- RbAg2Cl3 in Immm, (100) surface, 8.5 Å film: HSE06 calculated VBM–CBM gap 3.22 eV
- Rh-Cu compound Rh3Cu5 in R-3m, No. 166, neutral Rh_Cu (site 2 of 3), 32-atom supercell: r2SCAN+SOC density of states within about 0.4 eV of the Fermi energy 0.936 states/eV per atom